[MEAM (force field)] CoFe in P-6m2, +4.5% shear strain between [0001] and [11-20] (remark: not the ground state): strain energy = 4.902 meV atom⁻¹, shear stress = 3.002 GPa